First-principles data

Calculations on Pt on Al's site in α-Al2O3 (space group R-3c) (net spin 1 μB at charge +2 and 0 μB at charge +1) with HISS (remark: such values missed their lab check) yield an emission FWHM at 0 K for electron capture in charge state +2 of 0.74 eV.